[LDA] tetragonal CaMnNiP₂ (I-4m2), neutral Ca monovacancy, calculated in a cell of 25 atoms: DOS near E_F (about ±0.4 eV) = 0.628 states/eV per atom
[vdW-DF3-opt1] SrCa3Zn8 (P3m1), neutral Zn vacancy (site 1 of 4), 36-atom cell: DOS near E_F (about ±0.4 eV) = 0.518 states/eV per atom
[BEEF-vdW] monoclinic Cu₆Zn₅Al (C2/m), Pd on the Cu site (next to 1 Al and 7 Zn), 1 in every 18 substituted: DOS near E_F (about ±0.4 eV) = 0.232 states/eV per atom
[r²SCAN] orthorhombic ScCoSn₄ (Fmmm), neutral Sn monovacancy (site 1 of 2), calculated in a cell of 24 atoms: DOS near E_F (about ±0.4 eV) = 0.531 states/eV per atom
[MGGAC] monoclinic Hf₂ZrV₂Se₁₀ (C2/m): DOS near E_F (about ±0.4 eV) = 0.354 states/eV per atom, spin polarization near the Fermi level = 61.91 %, largest local spin magnetic moment μ_spin = 1.527 Bohr magnetons
[GGA-PBEsol] monoclinic V₉Zn₂Si₁₆ (C2), pair arrangement: intermediate: DOS near E_F (about ±0.4 eV) = 0.443 states/eV per atom, energy of the pair relative to the two isolated defects = 0.174 eV
[OFR2] monoclinic TiWNi₂Si₂ (P2₁/m): DOS near E_F (about ±0.4 eV) = 0.617 states/eV per atom
[GGA-PBEsol] orthorhombic Mg₃Sc₄ (Fmmm): DOS near E_F (about ±0.4 eV) = 1.211 states/eV per atom
[r²SCAN] BaAu11Zn (C2/m): DOS near E_F (about ±0.4 eV) = 0.265 states/eV per atom
[r²SCAN] orthorhombic TiVO₄ (Pnc2): DOS near E_F (about ±0.4 eV) = 0.249 states/eV per atom, spin polarization near the Fermi level = 99.72 %, largest local spin magnetic moment μ_spin = 0.874 Bohr magnetons
[r2SCAN+SOC] WMo2AlN4 (P3m1), neutral H interstitial, 32-atom cell: DOS near E_F (about ±0.4 eV) = 0.472 states/eV per atom
[HISS] trigonal MgZrPd (P31m), neutral antisite Mg on the Pd sublattice (6-fold site), calculated in a cell of 27 atoms (remark: doubtful: the average over energy may be far from the value at the Fermi level itself, and can even change the other way): DOS near E_F (about ±0.4 eV) = 0.621 states/eV per atom